First-principles data

r2SCAN+U run on ScFeZn₄O₇ (R3m, rhombohedral) finished: cell volume per atom = 12 Å³/atom
r2SCAN meta-GGA run on KSi2N3 (Cmc21) finished: E_form = -1.1 eV/atom
r2SCAN+U+rVV10 run on WMnBr₅ (C2/m, monoclinic) finished: largest atomic magnetic moment = 4.44 μ_B, net magnetization = 0.00 T, energy by which FM order is favored over the best competing order = -129 meV per magnetic atom
G0W0 with spin-orbit coupling run on LaOSe (Cmce) finished: computed band gap = 1.7 eV
HSE06 hybrid DFT run on RaBaW2O8 (I-4) finished: magnetization M = 0.0 μ_B/atom
r2SCAN+rVV10 run on Hf3Zr3Te6S4 (R-3m), no spin finished: E_form = -1.3 eV/atom
DFT (PBE) run on HgF₂ (P6₃mc, hexagonal) finished: E_form = -1.4 eV/atom [measured: HgF2 (Fm-3m): formation enthalpy -100 kcal/mol, or -1.45 eV/atom (298 K)]
r2SCAN meta-GGA run on NbSi2N4 (R3m) finished: theoretical density = 4.43 g/cm^3, signed distance to the hull of all other phases (positive above) = 111 meV per atom, E_coh per atom = 6.14 eV/atom
r2SCAN meta-GGA run on Mg₂₄Lu₅ (I-43m, cubic) finished: cell volume per atom = 24 Å³/atom
HSE06 hybrid DFT run on Br2O3 (P1) finished: computed band gap = 3.1 eV
HSE06+D3 run on Ga₂ZnSiSb₄ (P-42m, tetragonal) finished: magnetization M = 0.0 μ_B/atom
r2SCAN+rVV10 run on orthorhombic CuGeO₃ finished: largest atomic magnetic moment = 0.69 μ_B, net magnetization = 0.00 T, energy by which FM order is favored over the best competing order = -24 meV per magnetic atom